[Zr(C6H5O3)(OH)3(H2O)] in water, distorted octahedral, singlet, ligand bound by 1 carbonyl O and 1 phenolic O; ligand, in any protonation state: maltolate / ωB97M-V/SMD//B3LYP-D4 with no outer waters / Zr charge in Knizia's intrinsic atomic orbital scheme: 1.71 e / intrinsic atomic orbital charge on the maltolate ligand: -0.42 e / IAO charge per coordinated OH group (avg.): -0.48 e / sum of IAO atomic charges over the coordinated water molecule: 0.15 e / most positive H atomic charge (IAO): 0.434 e